Calculated properties

crystal, space group, case, theory, result
Ba6NiCu(11-20), P-31c, 7.6-Å-thick slab, SG4, work function φ 2.19 eV
BaCu4As2(10-10), R-3m, 4.8-Å-thick slab, DFT-PBEsol, mean nearest-neighbor separation 2.485 Å; slab thickness d between the centres of the outermost atoms 3.953 Å; minimum interatomic distance 2.285 Å